First-principles data

ordered AlP$_{0.25}$As$_{0.75}$(11-20) (P3m1) (4.0 Å thick film) was studied in r2SCAN+rVV10, where its ionization energy equals 6.02 eV.